Simulation summary

Compound; Symmetry; Case; Method; Remark; Result; expt.
TiHf2Si6; C222, orthorhombic; neutral antisite Si on the Ti sublattice, 36-atom supercell; DFT (PBEsol); -; electronic density of states near the Fermi level (within about 0.4 eV) 0.356 states/eV per atom; -
Ta2NbAl9; C2/m; -; WC; doubtful: it includes the strain energy of another functional's geometry; formation energy per atom -0.35 eV atom⁻¹; -
Be2YTaSi2; P-3m1, trigonal; neutral Ta vacancy, 24-atom host supercell, chemical potentials taken from the elemental phases; vdW-DF; doubtful: it includes the strain energy of another functional's geometry; formation energy 2.35 eV; -
Au2Ag; Immm, orthorhombic; (0 1 0) surface, film thickness 8.2 Å; DFT (PBEsol); -; work function φ 4.85 eV; -
rutile VO2; P4_2/mnm, tetragonal; (0 0 1) surface, film thickness 5.6 Å; DFT (PBEsol); -; surface energy γ 1.25 J/m2; -
β-SbO2; C2/c, monoclinic; (1 0 0) surface, film thickness 8.7 Å; LAK; doubtful: it includes the strain energy of another functional's geometry; surface energy γ 1.33 J/m2; -
Ca3GeN; Pm-3m; -; r2SCAN meta-GGA; -; "electronic density of states near the Fermi level (within about 0.4 eV) 0.644 states/eV per atom; Hill shear modulus 41.28 GPa; Young's modulus E in the Hill approximation 101.0 GPa; c11 108.0 GPa; c12 37.41 GPa; c44 45.86 GPa"; -
InAlS3; R3c, rhombohedral; P substituting for S, sublattice concentration 1/18; PBE+D3(BJ); doubtful: the moment doesn't fit the electron count, so bands are partly filled on this k-mesh; "total spin magnetic moment of the cell 0.876 Bohr magnetons; largest atomic spin magnetic moment 0.545 Bohr magnetons"; -
δ′-NbN; -; -; r2SCAN+D3(BJ); -; "electronic density of states near the Fermi level (within about 0.2 eV) 0.172 states/eV per atom; mean carrier speed at the Fermi energy 4.659 10⁵ m/s"; -
InGaPAs; P3m1; (11-20) surface, 4.1 Å film; DFT (PBE); -; conduction band minimum below the vacuum level 3.68 eV; -
Zn4S3Se; Pm, monoclinic; Ga substituting for Zn (site 3 of 4), Ga doping level: 25%; MS2; -; "calculated widest band gap in the vicinity of the Fermi level 0.965 eV; calculated gap between the highest occupied and lowest unoccupied levels 0.000 eV"; -
Pd; Fm-3m; (001) surface, 9.7 Å film; DFT (PBEsol); -; surface energy γ 1.89 J/m2; Pd (fcc, Fm-3m): mean surface energy = 2.1 J/m²
PtPdSi2; Pmn2_1, orthorhombic; (1 0 0) surface, film thickness 3.5 Å; MACE-MPA-0 (machine-learned potential); -; surface energy γ 1.11 J/m2; -
byströmite (MgSb2O6); -; (1 0 0) surface, film thickness 4.7 Å; DFT (PBE); -; ionisation energy 8.04 eV; -
zinc-blende CdSe; F-43m; (110) surface, 13.2 Å film; HSE06@PBE; -; calculated smallest valence-to-conduction band gap at the same k-point 1.809 eV; bulk CdSe (zincblende, F-43m): band gap = 1.68 eV (300 K, direct)
1H-CaAlSi; P-6m2, hexagonal; -; DFT (PBE); -; "electronic density of states near the Fermi level (within about 0.2 eV) 0.352 states/eV per atom; mean carrier speed at the Fermi energy 6.464 10⁵ m/s"; -
TiWAl6; C2/m, monoclinic; -; DFT (PBE); -; "unit-cell parameter a 9.283 Å; unit-cell edge length b 3.804 Å; unit-cell parameter c 7.677 Å"; -
Ti4Fe5CoGa2; Amm2, orthorhombic; -; SevenNet-0 (machine-learned potential); -; "transverse sound velocity v_t of the polycrystalline aggregate 2.595 km/s; Debye temperature from elastic wave velocities 368.3 K"; -
In3AlGaP5; Cm, monoclinic; -; GFN1-xTB (tight binding); -; V/N 24.3 Å3/atom; -
Hf2Ni2Al; P4/mbm, tetragonal; (1 0 0) surface, film thickness 7.0 Å; PET-OMat-S (machine-learned potential); -; surface energy γ 2.03 J/m2; -
zincblende SiC; -; (1 1 0) surface, H-terminated 4.6 Å slab; DFT-LDA; -; conduction band minimum below the vacuum level 2.85 eV; -
Sn2GeSi; R3m, rhombohedral; (11-20) surface, H-terminated 8.4 Å slab; DFT-LDA; -; surface energy γ relative to the bulk crystal and gas-phase H2 0.105 J/m2; -
tetragonal Fe2As; -; (1 0 0) surface, film thickness 7.3 Å; DFT (PBE); -; net magnetization 1.59 Bohr magnetons per atom; -
MgGeN2; R3m, rhombohedral; -; PET-OMat-S (machine-learned potential); -; incompressibility 125 GPa; -